DFT results

Q: What does r2SCANh give for TiW2O8 [C2/c] (remark: without LO-TO splitting)?
A: The highest Γ-point phonon frequency is 992 cm⁻¹.

Q: What does r2SCAN give for Ba9La2Ti12O36 [Cm] (remark: without LO-TO splitting)?
A: The highest Γ-point phonon frequency is 806 cm⁻¹.

Task: estimate the HSE06 result for InTaOF₄ [P4/mmm, No. 123] (remark: without LO-TO splitting).
Answer: highest Γ-point phonon frequency 631 cm⁻¹

Q: What does r2SCAN0 give for K2Hf3O6(O2) [P21/m] (remark: without LO-TO splitting)?
A: The highest Γ-point phonon frequency is 985 cm⁻¹.

Task: estimate the r2SCAN+rVV10 result for MgGaAsTe [Pca2₁, No. 29] (remark: without LO-TO splitting).
Answer: highest Γ-point phonon frequency 293 cm⁻¹

Q: What does r2SCANh give for CaZnTi2O6 [P42mc] (remark: without LO-TO splitting)?
A: The highest Γ-point phonon frequency is 800 cm⁻¹.

Task: estimate the r2SCAN result for Pb₂Hf₇O₁₆ [R3̄, No. 148] (remark: without LO-TO splitting).
Answer: highest Γ-point phonon frequency 778 cm⁻¹

Q: What does r2SCAN+U give for Li₅Cu₃Ti₄O₁₂ [C2/m, No. 12] (remark: without LO-TO splitting)?
A: The highest Γ-point phonon frequency is 758 cm⁻¹.

Task: estimate the r2SCAN+U+rVV10 result for TaVO₅ [P2₁/c, No. 14] (remark: without LO-TO splitting).
Answer: highest Γ-point phonon frequency 1065 cm⁻¹

Q: What does HSE06 give for InTa(CN₂)F₄ [I4̄m2, No. 119] (remark: without LO-TO splitting)?
A: The highest Γ-point phonon frequency is 2095 cm⁻¹.

Q: What does r2SCANh give for CaBiAlTiO₆ [Pc, No. 7] (remark: without LO-TO splitting)?
A: The highest Γ-point phonon frequency is 782 cm⁻¹.

Q: What does r2SCANh give for Cs3Lu2Ge3TaTeO16 [Cm] (remark: without LO-TO splitting)?
A: The highest Γ-point phonon frequency is 891 cm⁻¹.

Task: estimate the r2SCAN+rVV10 result for V₂Mo₂O₁₁ [R3̄m, No. 166] (remark: without LO-TO splitting).
Answer: highest Γ-point phonon frequency 1028 cm⁻¹

Task: estimate the r2SCAN result for NaLiBeF4 [I-4] (remark: without LO-TO splitting).
Answer: highest Γ-point phonon frequency 797 cm⁻¹

Q: What does HSE06 give for SbBO₃ [Pc, No. 7] (remark: without LO-TO splitting)?
A: The highest Γ-point phonon frequency is 1417 cm⁻¹.

Q: What does r2SCANh give for Cs₂MgCdAu₂Te₄ [C222, No. 21] (remark: without LO-TO splitting)?
A: The highest Γ-point phonon frequency is 251 cm⁻¹.